First-principles data

According to HISS, As replacing Ga near the interface between an Al2O3 overlayer and cation-terminated In0.5Ga0.5As(001) (d = 3.1 Å from interface 1 on the In0.5Ga0.5As side, upper In0.5Ga0.5As (001) face with cation termination contacting Al2O3, 4×As coordination) (remark: one site in one model; the same calculation in HSE06 missed its lab check) has an E(+2/+1) − EV, with EV of In0.5Ga0.5As of 0.39 eV.